Calculated properties

formula & symmetry & case & method & remark & surface energy σ [J/m2] \\
\hline
Nb3Ga2C & P4132 & (001) surface, 5.3 Å film & SOGGA & doubtful: it includes the strain energy of another functional's geometry & 2.80 \\
tetragonal hafnium dioxide & - & (1 0 1)-oriented surface, 14.6 Å slab & r²SCAN & - & 1.34 \\
BeCdSe2 & Pna21 & (100) surface, 13.5 Å film & GGA-PBEsol & - & 0.39 \\
HfLa$_{4}$As$_{5}$ & I4, No. 79 & (1 1 0)-oriented surface, 13.3 Å slab & r²SCAN & - & 0.99 \\
SnPdZr & Pnma, No. 62 & (0 1 0)-oriented surface, 4.5 Å slab & r²SCAN & doubtful: it includes the strain energy of another functional's geometry & 1.24 \\
Zr4Al & I4/m & (001) surface, 6.4 Å film & optB88-vdW & doubtful: it includes the strain energy of another functional's geometry & 1.72 \\
Sc4IrCu2Al & R-3m & (10-10) surface, 5.3 Å film & PET-MAD-S 1.6 (machine-learned potential) & - & 1.65 \\
Al$_{3}$Mn$_{2}$Si$_{2}$ & Cm, No. 8 & (0 1 0)-oriented surface, 6.0 Å slab & GGA-PBEsol & - & 1.94 \\